First-principles data

Task: estimate the PBEsol result for the band of the O-H stretch of weakly hydrogen-bonded OH bonded to two Al (one mode per cell) at the reacting site after the step O-H* + SiPh(OMe)3 → O-SiPh(OMe)2* + MeOH on α-Al2O3(0001) (hydroxylated, bridging OH: 15.3 nm⁻²) (cell area 1.4 nm²) (remark: not checked against measurements; the product may have lower forms).
Answer: I_IR per cell (E ⊥ surface) 110 km/mol

Q: What does rev-vdW-DF2 give for the band of the O-H stretch of weakly hydrogen-bonded OH bonded to Si (4 modes per cell) at the reacting site before the step O-MoOCl3* + H → O-MoOCl2* + HCl (earlier: MoOCl4 binds at O-H and loses Cl as HCl) on α-cristobalite SiO2(101) with 4.9 single silanols per nm² (1.6 nm² cell) (remark: not checked against measurements)?
A: The I_IR per cell (E ⊥ surface) is 100 km/mol.

Q: What does rev-vdW-DF2 give for the band of the C-O stretch of O bonded to C and two Mo (the lower in wavenumber of 2 such; one mode per cell) at the reacting site after the step CoCp(CO)2 → Co(C5H5)(CO)* + CO* on Mo(110) with no preadsorbed species (cell area 1.1 nm²) (remark: not checked against measurements; the product may have lower forms)?
A: The I_IR per cell (E ⊥ surface) is 3.3 km/mol.

Task: estimate the r2SCAN+rVV10 result for the band of the Si-H stretch of SiH bonded to three Si (4 modes per cell) at the reacting site before the step Si-H* + Hf(OMe)4 → Si-Hf(OMe)3* + MeOH on (2×1)-reconstructed Si(100) surface with each dimer atom capped by a single H (cell area 1.2 nm²) (remark: not checked against measurements).
Answer: I_IR per cell (E ⊥ surface) 71 km/mol

Q: What does PBEsol give for the band of the bend of OH bonded to two Hf (the highest in wavenumber of 4 such; one mode per cell) at the reacting site after the step O-H* + O-Hf(OH)3* → (O)2Hf(OH)2* + H2O (earlier: HfCl4 binds at O-H and loses Cl as HCl, then H2O replaces the grafted group's Cl with OH, releasing HCl (three times)) on OH-covered monoclinic HfO2(-111) (2.3 terminal OH nm⁻², 2.3 bridging OH nm⁻²) (cell area 1.3 nm²) (remark: not checked against measurements; the product may have lower forms)?
A: The I_IR per cell (E ⊥ surface) is 0.5 km/mol.

Q: What does r2SCAN+rVV10 give for the band of the bend of CH bonded to two C, Ir and Ru (mixed with the C-C stretch of CH bonded to two C and Ru; wag of CH2 bonded to C and Ir; the highest in wavenumber of 3 such; one mode per cell) at the reacting site after the step Ru(EtCp)2 → C14H17Ru* + H* (Ru(EtCp)2 dissociates at a C-H bond of an ethyl's CH3) on Ir(111) with no preadsorbed species (cell area 1.0 nm²) (remark: not checked against measurements; the product may have lower forms)?
A: The I_IR per cell (E ⊥ surface) is 1.1 km/mol.

Q: What does rev-vdW-DF2 give for the band of the bend of CH bonded to two C and Pt (the 2nd highest in wavenumber of 5 such; one mode per cell) at the reacting site after the step Pt(MeCp)Me3 → C9H15Pt* + H* (Pt(MeCp)Me3 dissociates at a C-H bond of the ring's methyl) on Ru(0001)-(2×2)-O (hcp hollow, 1/4 ML) (cell area 1.0 nm²) (remark: not checked against measurements; the product may have lower forms)?
A: The I_IR per cell (E ⊥ surface) is 0.0 km/mol.

Q: What does HSE06-D3(BJ) give for the band of the Si-N stretch of NH2 bonded to Si (2 modes per cell) at the reacting site before the step N-H* + SiMe3(NMe2) → N-SiMe3* + HNMe2 on β-Si3N4(10-10) (NH2: 4.5 nm⁻², NH: 4.5 nm⁻²) (cell area 1.3 nm²) (remark: not checked against measurements)?
A: The I_IR per cell (E ⊥ surface) is 72 km/mol.